First-principles data

Calculations on CaAu4Al in Cmcm with r2SCAN yield an avg. Bader vol. (Ca) of 13.0 Å^3, an avg. Bader vol. (Au) of 24.2 Å^3 and an avg. Bader vol. (Al) of 6.9 Å^3.
Calculations on gadolinium orthoniobate in I4$_{1}$/a with r2SCAN yield an avg. Bader vol. (Gd) of 13.7 Å^3, an avg. Bader vol. (Nb) of 9.9 Å^3 and an avg. Bader vol. (O) of 13.3 Å^3.
With r2SCAN, we obtain for VPd3 in Pm-3m an avg. Bader vol. (V) of 10.2 Å^3 and an avg. Bader vol. (Pd) of 16.1 Å^3.
Calculations on Sr$_{3}$Cu$_{2}$Fe$_{2}$O$_{5}$Se$_{2}$ in I4/mmm with r2SCAN yield an avg. Bader vol. (Sr) of 16.4 Å^3, an avg. Bader vol. (Cu) of 13.3 Å^3, an avg. Bader vol. (Fe) of 8.4 Å^3, an avg. Bader vol. (O) of 13.1 Å^3 and an avg. Bader vol. (Se) of 26.2 Å^3.
With r²SCAN+rVV10, we obtain for Ba6BiSb2I3 in C2/m an avg. Bader vol. (Ba) of 31.6 Å^3, an avg. Bader vol. (Bi) of 61.9 Å^3, an avg. Bader vol. (Sb) of 60.1 Å^3 and an avg. Bader vol. (I) of 58.0 Å^3.
With r2SCAN, we obtain for Pb2TcF8 in C2/m an avg. Bader vol. (Pb) of 21.3 Å^3, an avg. Bader vol. (Tc) of 10.5 Å^3 and an avg. Bader vol. (F) of 15.6 Å^3.
With r²SCAN+rVV10, we obtain for Cs3Sr2US6 in C2/m, monoclinic an avg. Bader vol. (Cs) of 37.2 Å^3, an avg. Bader vol. (Sr) of 19.2 Å^3, an avg. Bader vol. (U) of 18.6 Å^3 and an avg. Bader vol. (S) of 34.3 Å^3.
With r2SCAN, we obtain for Ti3TaMo in C2/m an avg. Bader vol. (Ti) of 13.5 Å^3, an avg. Bader vol. (Ta) of 21.6 Å^3 and an avg. Bader vol. (Mo) of 22.3 Å^3.
With r2SCAN, we obtain for CaNbO2N in Pmc21 an avg. Bader vol. (Ca) of 11.7 Å^3, an avg. Bader vol. (Nb) of 9.5 Å^3, an avg. Bader vol. (O) of 13.2 Å^3 and an avg. Bader vol. (N) of 14.5 Å^3.
Calculations on EuPd2Sb2 in P4/nmm with r2SCAN yield an avg. Bader vol. (Eu) of 21.1 Å^3, an avg. Bader vol. (Pd) of 21.7 Å^3 and an avg. Bader vol. (Sb) of 25.1 Å^3.
With r²SCAN+rVV10, we obtain for VP$_{5}$O$_{15}$ in Pc an avg. Bader vol. (V) of 6.8 Å^3, an avg. Bader vol. (P) of 2.9 Å^3 and an avg. Bader vol. (O) of 15.7 Å^3.
With r²SCAN+rVV10, we obtain for thallium uranium tin sulfide (Tl$_{3}$USn$_{2}$S$_{6}$) in C2/m an avg. Bader vol. (Tl) of 30.0 Å^3, an avg. Bader vol. (U) of 18.7 Å^3, an avg. Bader vol. (Sn) of 22.2 Å^3 and an avg. Bader vol. (S) of 27.5 Å^3.
With r²SCAN+rVV10, we obtain for Y6SnAs2Te3 in C2/m an avg. Bader vol. (Y) of 16.6 Å^3, an avg. Bader vol. (Sn) of 40.3 Å^3, an avg. Bader vol. (As) of 34.9 Å^3 and an avg. Bader vol. (Te) of 40.8 Å^3.
With r2SCAN, we obtain for SnSi$_{2}$O$_{6}$ in C2/c an avg. Bader vol. (Sn) of 9.9 Å^3, an avg. Bader vol. (Si) of 2.7 Å^3 and an avg. Bader vol. (O) of 15.5 Å^3.
With r2SCAN, we obtain for HfTi$_{6}$Sn$_{6}$ intermetallic in P6/mmm an avg. Bader vol. (Hf) of 18.2 Å^3, an avg. Bader vol. (Ti) of 12.6 Å^3 and an avg. Bader vol. (Sn) of 28.4 Å^3.
With r²SCAN+U, we obtain for cesium chromium oxide (CsCr$_{3}$O$_{8}$) in Pnma an avg. Bader vol. (Cs) of 35.5 Å^3, an avg. Bader vol. (Cr) of 7.3 Å^3 and an avg. Bader vol. (O) of 16.0 Å^3.
With r²SCAN+rVV10, we obtain for Au$_{2}$InGeTe$_{4}$ in I-4 an avg. Bader vol. (Au) of 29.6 Å^3, an avg. Bader vol. (In) of 25.4 Å^3, an avg. Bader vol. (Ge) of 24.1 Å^3 and an avg. Bader vol. (Te) of 37.3 Å^3.
Calculations on RbAgHfSeS$_{2}$ in P2$_{1}$/m with r²SCAN+rVV10 yield an avg. Bader vol. (Rb) of 27.1 Å^3, an avg. Bader vol. (Ag) of 18.7 Å^3, an avg. Bader vol. (Hf) of 12.7 Å^3, an avg. Bader vol. (Se) of 32.6 Å^3 and an avg. Bader vol. (S) of 28.0 Å^3.
Calculations on calcium cobalt germanide (CaCo$_{2}$Ge$_{2}$) in P4/nmm with r2SCAN yield an avg. Bader vol. (Ca) of 12.8 Å^3, an avg. Bader vol. (Co) of 15.0 Å^3 and an avg. Bader vol. (Ge) of 18.7 Å^3.
Calculations on MnGeI$_{4}$ in C2/m with r²SCAN+U+rVV10 yield an avg. Bader vol. (Mn) of 13.7 Å^3, an avg. Bader vol. (Ge) of 18.9 Å^3 and an avg. Bader vol. (I) of 44.0 Å^3.
Calculations on Ni6ZnB3 in Cmc21, orthorhombic with r2SCAN yield an avg. Bader vol. (Ni) of 10.3 Å^3, an avg. Bader vol. (Zn) of 10.8 Å^3 and an avg. Bader vol. (B) of 7.6 Å^3.
Calculations on YCuGa$_{4}$ intermetallic in Cmcm with r2SCAN yield an avg. Bader vol. (Y) of 15.9 Å^3, an avg. Bader vol. (Cu) of 14.9 Å^3 and an avg. Bader vol. (Ga) of 18.4 Å^3.
With r2SCAN, we obtain for SrCaGa in Pnma an avg. Bader vol. (Sr) of 24.6 Å^3, an avg. Bader vol. (Ca) of 18.2 Å^3 and an avg. Bader vol. (Ga) of 56.6 Å^3.
With r²SCAN+U, we obtain for thallium plutonium chloride (TlPu$_{2}$Cl$_{6}$) in C2/m an avg. Bader vol. (Tl) of 34.6 Å^3, an avg. Bader vol. (Pu) of 22.5 Å^3 and an avg. Bader vol. (Cl) of 36.4 Å^3.
With r²SCAN+U, we obtain for potassium nickel rhodium oxide (K$_{2}$NiRh$_{2}$O$_{6}$) in C2/m an avg. Bader vol. (K) of 17.7 Å^3, an avg. Bader vol. (Ni) of 8.9 Å^3, an avg. Bader vol. (Rh) of 11.5 Å^3 and an avg. Bader vol. (O) of 12.7 Å^3.
With r²SCAN+rVV10, we obtain for BaGeSe$_{2}$ in C2/c an avg. Bader vol. (Ba) of 28.4 Å^3, an avg. Bader vol. (Ge) of 24.3 Å^3 and an avg. Bader vol. (Se) of 37.3 Å^3.
Calculations on Sc$_{2}$ZnAl$_{5}$ intermetallic in Pbam with r2SCAN yield an avg. Bader vol. (Sc) of 11.5 Å^3, an avg. Bader vol. (Zn) of 19.2 Å^3 and an avg. Bader vol. (Al) of 18.6 Å^3.
With r²SCAN+U, we obtain for quadruple perovskite Mn4Cu3HoO12 an avg. Bader vol. (Ho) of 11.9 Å^3, an avg. Bader vol. (Cu) of 9.4 Å^3, an avg. Bader vol. (Mn) of 6.7 Å^3 and an avg. Bader vol. (O) of 10.3 Å^3.
With r2SCAN, we obtain for CoNi$_{3}$ intermetallic in I4/mmm an avg. Bader vol. (Co) of 10.3 Å^3 and an avg. Bader vol. (Ni) of 10.6 Å^3.
With r²SCAN+U, we obtain for potassium calcium plutonium fluoride (KCaPuF$_{6}$) in P-31c an avg. Bader vol. (K) of 20.7 Å^3, an avg. Bader vol. (Ca) of 12.1 Å^3, an avg. Bader vol. (Pu) of 20.1 Å^3 and an avg. Bader vol. (F) of 18.9 Å^3.
With r²SCAN+rVV10, we obtain for cesium gold arsenide (Cs$_{3}$Au$_{3}$As$_{2}$) in R-3m an avg. Bader vol. (Cs) of 36.6 Å^3, an avg. Bader vol. (Au) of 28.5 Å^3 and an avg. Bader vol. (As) of 31.6 Å^3.
Calculations on rubidium sodium chromium bromide (Rb$_{2}$NaCrBr$_{6}$) in Fm-3m with r²SCAN+U+rVV10 yield an avg. Bader vol. (Rb) of 29.7 Å^3, an avg. Bader vol. (Na) of 8.8 Å^3, an avg. Bader vol. (Cr) of 10.0 Å^3 and an avg. Bader vol. (Br) of 37.4 Å^3.